| crystal | symmetry | system | functional | remark | activation energy for migration in three dimensions [eV] | E_saddle,max (solute hops) − E_min (solute–vacancy pair) [eV] |
|---|---|---|---|---|---|---|
| cubic ZrN (zirconium nitride) | Fm-3m, #225 | indium diffusion via vacancies, substituting for N, as a complex with a vacant N site | RPBE on r²SCAN geometries | not checked against measurements; activation energies built on it missed their lab check | 2.91 | 2.15 |